DFT results

CaZnO2 in Pnma
functional: r2SCAN meta-GGA
m_h* along a: 0.67 m₀
m_h* (∥ c): 3.0 m₀
effective hole mass parallel to b: 18 m₀

BiBa4PO in I4mm
functional: r²SCAN+rVV10
in-plane (ab) hole effective mass: 0.27 m₀
m_h* (∥ c): 1.5 m₀

HoTlNa2Br6 in R3
functional: r²SCAN+rVV10
in-plane (ab) hole effective mass: 2.7 m₀
m_h* (∥ c): 11 m₀

PmPr2Rb3O6 in C2/m
functional: r2SCAN meta-GGA
effective hole mass along a direction 12° from the a axis: 2.6 m₀
effective hole mass parallel to b: 3.1 m₀
m_h at 12° to the (001) plane normal: 5.5 m₀

V6O5F19 in P1
functional: r²SCAN+U+rVV10
m_h* along a: 16 m₀

lithium aluminum iodide in I-4
functional: r²SCAN+rVV10
in-plane (ab) hole effective mass: 3.4 m₀
m_h* (∥ c): 2.0 m₀

Ca2YW2O12As in I4_1/a
functional: r2SCAN meta-GGA
in-plane (ab) hole effective mass: 5.4 m₀
m_h* (∥ c): 41 m₀

Er2S3O12 in Pbcn
functional: r2SCAN meta-GGA
effective hole mass parallel to b: 7.8 m₀
m_h* (∥ c): 10 m₀
m_h* along a: 18 m₀

Al2AuCuTe4 in I-4
functional: r²SCAN+rVV10
in-plane (ab) hole effective mass: 0.61 m₀
m_h* (∥ c): 0.53 m₀

LTT NiLa2O4
functional: r²SCAN+U
in-plane (ab) hole effective mass: 0.75 m₀

OsBi2SrO8 in Cmmm
functional: r2SCAN meta-GGA
m_h* along a: 0.22 m₀
m_h* (∥ c): 0.62 m₀
effective hole mass parallel to b: 1.2 m₀

SrFePO4F2 in P2_1/c
functional: r²SCAN+U
m_h* along [10−1]: 3.1 m₀
effective hole mass parallel to b: 5.4 m₀
hole mass m_h at 24 degrees from [101]: 16 m₀

GaHgLiF6 in P-31c
functional: r2SCAN meta-GGA
in-plane (ab) hole effective mass: 2.2 m₀
m_h* (∥ c): 1.4 m₀

Hg4NiF10 in C2/m
functional: r²SCAN+U
effective hole mass parallel to b: 4.9 m₀
m_h* along a: 7.7 m₀

CrAgF4 in Pmna
functional: r²SCAN+U
m_h* (∥ c): 5.7 m₀
effective hole mass parallel to b: 7.9 m₀
m_h* along a: 14 m₀

MoCrSe2S2 in P-6m2
functional: r²SCAN+rVV10
in-plane (ab) hole effective mass: 1.1 m₀
m_h* (∥ c): 0.71 m₀

TaCr3Ag2S8 in Pmna
functional: r2SCAN meta-GGA
effective hole mass parallel to b: 0.32 m₀
m_h* (∥ c): 0.95 m₀
m_h* along a: 2.3 m₀

Tl4InI5 in I4/m
functional: r²SCAN+rVV10
in-plane (ab) hole effective mass: 0.84 m₀
m_h* (∥ c): 0.31 m₀

NaMgH3 in Pnma
functional: r2SCAN meta-GGA
m_h* along a: 1.1 m₀
m_h* (∥ c): 1.2 m₀
effective hole mass parallel to b: 1.9 m₀

Ti4YLa3O14 in R-3m
functional: r2SCAN meta-GGA
in-plane (ab) hole effective mass: 1.4 m₀
m_h* (∥ c): 1.4 m₀

La5As2O10Br in C2/m
functional: r2SCAN meta-GGA
hole mass m_h at 16 degrees from [10−1]: 4.9 m₀
hole mass m_h at 4 degrees from [101]: 10 m₀
effective hole mass parallel to b: 12 m₀

AgK4Rb3Cl8 in C2/m
functional: r²SCAN+rVV10
m_h* (∥ c): 7.2 m₀
effective hole mass parallel to b: 17 m₀

InAgI2 in C2/m
functional: r²SCAN+rVV10
hole effective mass at 11° from the normal to the bc plane: 0.40 m₀
effective hole mass parallel to b: 0.45 m₀
hole effective mass m_h* at 11° from [001]: 0.83 m₀

ordered Mg0.5Hg0.5S in Pmc2_1
functional: r2SCAN meta-GGA
m_h* along a: 0.56 m₀
m_h* (∥ c): 2.4 m₀
effective hole mass parallel to b: 2.9 m₀